We ran DFT (PBE) on CaRh3CdSn (P3m1) and found that its calculated band gap is 0.00 eV.

When NiAs-type BaO is calculated with HSE06 hybrid DFT, the calculated band gap is 3.82 eV. As measured, BaO (phase not stated) has a band gap of 3.98 eV (2 K, direct, at X).

When Na2InSn (Pmmm) is calculated with r2SCAN+rVV10, the calculated band gap is 0.00 eV.

We ran HSE06 hybrid DFT on Ga₂S₃ (Imm2) and found that its calculated band gap is 2.62 eV. In the lab, Ga2S3 (α) shows an optical gap of 3.42 eV (77 K).

We ran r2SCAN meta-GGA on Rh₂CaRaH₆ (P4/mmm) and found that its calculated band gap is 0.00 eV.

We ran HSE06 hybrid DFT on TaO(PO4) (Imm2) and found that its calculated band gap is 5.16 eV.

We ran HSE06 hybrid DFT on HgBi₂Se₂Cl₄ (Pnnm) and found that its calculated band gap is 2.93 eV.

When Al3CrO4(OH)4 (R3m) is calculated with r2SCAN+rVV10, the calculated band gap is 3.69 eV.

When BePt₂Li (Fm3̄m) is calculated with r2SCAN meta-GGA, the calculated band gap is 0.00 eV.

When Bi₂TlNaS₄ (P2/m) is calculated with r2SCAN+rVV10, the calculated band gap is 0.36 eV.

When AgPrBr₄ (P3) is calculated with HSE06 hybrid DFT (remark: 4f levels left out), the calculated band gap is 3.99 eV.

When CaSnP2Se6 (R3) is calculated with DD-r2SCANH with spin-orbit coupling, the calculated band gap is 2.40 eV.